rev-vdW-DF2//r2SCAN+rVV10 gives the reaction [C5H7O2]* + TiCl4 → Cl* + [C5H7O2]TiCl3* at a full inhibitor layer of acetylacetone (enol) (bound by Hacac → C5H7O2* + ½ H2; 3.4 per nm²), less one molecule per cell, on TiN(100) (clean surface) (1.78 nm² cell) (remark: not checked against measurements; from a constrained structure, not a true saddle; the top may be a constrained point on the way into the layer) a transition-state level, with the zero of energy at the separated reactants of -0.24 eV. ωB97M-V//r2SCAN+rVV10 gives the reaction C10H23Si* + H2 → C10H24Si + H* at a full inhibitor layer of (dimethylamino)dimethyl(octyl)silane (bound by SiMe2(nOct)(NMe2) + H* → SiC10H23* + C2H7N; 0.7 per nm²) on methyl-terminated amorphous SiO2 with residual OH (2.8 Si-CH3 and 1.4 OH per nm²), a model of SiOCH (1.45 nm² cell) (remark: r2SCAN+rVV10 missed its lab check on layers' densities and losses; crowded by its periodic images; one patch of a glass that a learned potential made; the slab may have a lower form) a barrier height measured from the adsorbed state of 2.78 eV and a transition-state level, with the zero of energy at the separated reactants of 2.68 eV. rev-vdW-DF2//r2SCAN+rVV10 gives the reaction Hf(NMe2)4 → HfC8H24N4(H)* (in which the surface's O-H bond parts, with what it took from the surface in brackets; Hf(NMe2)4 = tetrakis(dimethylamido)hafnium) at a full inhibitor layer of dichlorodimethylsilane (bound by SiMe2Cl2 + H* → SiC2H6Cl* + HCl; 3.3 per nm²) on amorphous HfO2 with 6.7 OH per 100 Å² of surface (1.19 nm² cell) (remark: not checked against measurements; one patch of a glass that a learned potential made) a transition-state level, with the zero of energy at the separated reactants of 0.28 eV, a barrier height measured from the adsorbed state of 0.85 eV and a ΔE_rxn (separated reactants → adsorbed products) of -0.26 eV. transition-state theory on r2SCAN+rVV10 gives HfCl4 adsorbed on a full inhibitor layer of (dimethylamino)dimethyl(3,3,3-trifluoropropyl)silane (bound by SiMe2(C2H4CF3)(NMe2) → SiC7H15NF3* + ½ H2; 1.9 per nm²), less one molecule per cell, on clean Ru(0001) (1.57 nm² cell, gas at 10 Pa) (remark: not checked against measurements; with estimated vibrations) a log10(θ) at adsorption-desorption equilibrium for the intact molecule, 250 °C, reactions ignored of 0.0. transition-state theory on optB88-vdW//r2SCAN+rVV10 gives the reaction [C6H5N]H* + Ru(EtCp)2 → [C6H5N]Ru(EtCp)* + EtCpH (Ru(EtCp)2 = bis(ethylcyclopentadienyl)ruthenium) at a full inhibitor layer of aniline (bound by aniline → C6H6N* + ½ H2; 2.7 per nm²) on clean W(110) (1.48 nm² cell, gas at 10 Pa) (remark: not checked against measurements; an upper limit; assumes that the by-product leaves freely; the final products' energy is unknown; with estimated vibrations) a log10 of the net turnover frequency in s⁻¹ at 150 °C, neglecting competing reactions of -23.9, a log10 of the net turnover frequency in s⁻¹ at 250 °C, neglecting competing reactions of -19.7 and a log10 of the net turnover frequency in s⁻¹ at 350 °C, neglecting competing reactions of -16.8.